First-principles data

- gas-phase dissociation GaMe2(OH) → GaMe(OH) + CH3: CCSD(T)//ωB97X-D3(BJ) (remark: not checked against measurements) bond strength (BDE, 0 K) 3.21 eV
- the gas-phase dissociation AlH(SMe) → AlH + SMe: B2GP-PLYP-D3(BJ)//ωB97X-D3(BJ) (remark: not checked against measurements) bond strength (BDE, 0 K) 2.42 eV
- gas-phase dissociation Y(iPr-fmd) → Y + iPr-fmd, iPr-fmd: N,N'-diisopropylformamidinato: PBE0-D3(BJ)//ωB97X-D3(BJ) (remark: not checked against measurements; an atom's spin-orbit lowering may be too small) bond strength (BDE, 0 K) 4.49 eV
- cleavage of the SiHFCl–Cl bond in gas-phase SiHFCl2: PBE0-D3(BJ)//ωB97X-D3(BJ) (remark: not checked against measurements) bond strength (BDE, 0 K) 4.76 eV
- reaction SiCl2(NCO)(g) → SiCl2(g) + NCO(g): r2SCAN-D4//ωB97X-D3(BJ) (remark: not checked against measurements) bond strength (BDE, 0 K) 3.36 eV
- reaction Fe(CO)2(NO)2(g) → Fe(CO)(NO)2(g) + CO(g): r2SCAN-D4//ωB97X-D3(BJ) (remark: not checked against measurements) bond strength (BDE, 0 K) 1.75 eV
- the gas-phase dissociation InH(NH3) → InH + NH3: PBE0-D3(BJ)//ωB97X-D3(BJ) (remark: not checked against measurements) bond strength (BDE, 0 K) 0.39 eV
- the gas-phase dissociation AuMe(CO) → AuMe + CO: PBE0-D3(BJ)//ωB97X-D3(BJ) (remark: not checked against measurements) bond strength (BDE, 0 K) 1.58 eV
- reaction IrCl(CO)2(g) → IrCl(CO)(g) + CO(g): PBE0-D3(BJ)//ωB97X-D3(BJ) (remark: not checked against measurements; includes a large, rough spin-orbit shift) bond strength (BDE, 0 K) 2.68 eV
- cleavage of the OsF4–F bond in gas-phase OsF5: r2SCAN-D4//ωB97X-D3(BJ) (remark: not checked against measurements; a ground state's spin is unsure) bond strength (BDE, 0 K) 3.50 eV
- the gas-phase dissociation WCl5(NH2) → WCl4(NH2) + Cl: PBE0-D3(BJ)//ωB97X-D3(BJ) (remark: not checked against measurements) bond strength (BDE, 0 K) 1.95 eV
- cleavage of the CH2ICF2–F bond in gas-phase CF3CH2I, parent molecule: 1,1,1-trifluoro-2-iodoethane: B2GP-PLYP-D3(BJ)//ωB97X-D3(BJ) (remark: not checked against measurements) bond strength (BDE, 0 K) 5.09 eV
- gas-phase dissociation BMe2(OEt) → BMe(OEt) + CH3: CCSD(T)//ωB97X-D3(BJ) (remark: not checked against measurements) bond strength (BDE, 0 K) 4.35 eV
- the gas-phase dissociation IrOF4 → IrF4 + O: PBE0-D3(BJ)//ωB97X-D3(BJ) (remark: not checked against measurements) bond strength (BDE, 0 K) 2.61 eV
- the gas-phase dissociation TeF2 → TeF + F: r2SCAN-D4//ωB97X-D3(BJ) (remark: not checked against measurements) bond strength (BDE, 0 K) 3.66 eV
- reaction C2HF5(g) → CF3(g) + CHF2(g), parent molecule: pentafluoroethane: CCSD(T)//ωB97X-D3(BJ) (remark: not checked against measurements) bond strength (BDE, 0 K) 4.12 eV
- gas-phase dissociation AlMe2(vinyl) → AlMe(vinyl) + CH3: B2GP-PLYP-D3(BJ)//ωB97X-D3(BJ) (remark: not checked against measurements) bond strength (BDE, 0 K) 3.47 eV
- cleavage of the ZrCl2(OAc)–Cl bond in gas-phase ZrCl3(OAc): ωB97M-V//ωB97X-D3(BJ) (remark: not checked against measurements) bond strength (BDE, 0 K) 4.68 eV
- reaction CH2(SiCl3)2(g) → SiCl3CH2(g) + SiCl3(g), parent molecule: bis(trichlorosilyl)methane: CCSD(T)//ωB97X-D3(BJ) (remark: not checked against measurements) bond strength (BDE, 0 K) 3.99 eV
- gas-phase dissociation GeCl2(NEtMe) → GeCl(NEtMe) + Cl: r2SCAN-D4//ωB97X-D3(BJ) (remark: not checked against measurements) bond strength (BDE, 0 K) 2.21 eV
- gas-phase dissociation SnH2(iPr) → SnH2 + iPr: CCSD(T)//ωB97X-D3(BJ) (remark: not checked against measurements) bond strength (BDE, 0 K) 1.43 eV
- the gas-phase dissociation GeCl4(NMe3) → GeCl3(NMe3) + Cl: B2GP-PLYP-D3(BJ)//ωB97X-D3(BJ) (remark: not checked against measurements) bond strength (BDE, 0 K) 3.24 eV
- gas-phase dissociation GeCl(NMe2) → Ge(NMe2) + Cl: PBE0-D3(BJ)//ωB97X-D3(BJ) (remark: not checked against measurements) bond strength (BDE, 0 K) 4.18 eV
- gas-phase dissociation Si(OMe) → Si + OCH3: B2GP-PLYP-D3(BJ)//ωB97X-D3(BJ) (remark: not checked against measurements) bond strength (BDE, 0 K) 4.54 eV